Simulation summary

crystal	space group	system	functional	remark	surface energy per unit area [J/m²]
W$_{3}$GeSi$_{5}$(001)	C2	19.9 Å film	LAK	doubtful: it includes the strain energy of another functional's geometry	1.92
ferroelectric NbLiO$_{3}$(11$\bar{2}$0)	-	7.8 Å film	PET-MAD-S 1.6 (machine-learned potential)	-	1.30
Ga$_{3}$AlAs$_{4}$(010)	Cm	6.0 Å film	PET-MAD-S 1.6 (machine-learned potential)	-	0.69
CdI2-type PdTe$_{2}$(11$\bar{2}$0)	-	4.0 Å film	PET-OMAD-S (machine-learned potential)	-	0.65